Simulation summary

Rb3LiO2 (P42/mnm) by HSE06 -> calculated bandgap energy 2.63 eV
monoclinic VMnCu2S4 (Pm) by r2SCAN -> calculated bandgap energy 0.00 eV
Ra3Cd2O3S2 (R3m), start: r²SCAN by GW (G₀W₀@r2SCAN) -> calculated bandgap energy 2.80 eV
trigonal BeCO3 (P3121) by DD-RSH-CAM -> calculated bandgap energy 11.11 eV
rhombohedral GaZnLuO4 (R3m) by HSE06 -> calculated bandgap energy 4.04 eV
tetragonal CdTe (P4/nmm) by HSE06 -> calculated bandgap energy 1.19 eV; vs experimental value: CdTe (phase not stated): band gap 1.44 eV (298 K, one of two phases listed, phase not identified)
monoclinic SrGe3Br6 (Cc) by r2SCAN+rVV10 -> calculated bandgap energy 0.00 eV
trigonal AlCaSiH (P3m1) by DD-RSH-CAM -> calculated bandgap energy 0.86 eV